crystal & symmetry & case & method & scalar surface stress ½ Tr f (positive if tensile) [N/m] \\
\hline
LuCuSi & P63/mmc & (10-12) surface, ending in CuSi over 2 Lu & r2SCAN meta-GGA & 1.5 \\
YNb3S6 & P63/mcm & (10-11) surface, ending in half a plane of Nb over S, S, Nb, S and Y & r2SCAN meta-GGA & 1.1 \\
chalcopyrite CdSnSb$_2$ (110) & - & outermost layer CdSnSb$_2$, subsurface CdSnSb$_2$ & r2SCAN+rVV10 & 0.6 \\
RuGa$_2$ (010) & #70 & outermost layer Ga, subsurface Ru & r2SCAN meta-GGA & 1.3 \\
MgPt$_7$Ge$_2$ (116) & #139 & outermost layer 2 Pt, subsurface Ge & r2SCAN meta-GGA & 2.7 \\
monoclinic cupric fluoride (110) & #14 & outermost layer a half-occupied layer of F, subsurface a half-occupied layer of Cu, a half-occupied layer of F and Cu & r2SCAN meta-GGA & -0.2 \\
SrCuF6 & R-3m & (10-11) surface, ending in half a plane of Sr over 2 F & r2SCAN meta-GGA & -0.9 \\
VNiSi (100) & #62 & outermost layer V, subsurface Ni & r2SCAN meta-GGA & -0.5 \\
ruthenium monophosphide (001) & #62 & outermost layer P, subsurface Ru & r2SCAN meta-GGA & 2.4 \\
Fe$_6$Si (0001) & #166 & outermost layer a half-occupied layer of Si, subsurface Fe & r2SCAN meta-GGA & 1.7 \\
ScRu$_3$C (110) & #221 & outermost layer a half-occupied layer of Ru, subsurface ScRuC & r2SCAN meta-GGA & 1.8 \\
W$_3$Mo (101) & #71 & outermost layer a half-occupied layer of Mo, subsurface W & r2SCAN meta-GGA & 3.7 \\